ZrPtGe (F-43m) by r²SCAN -> ΔHf -1.1 eV per atom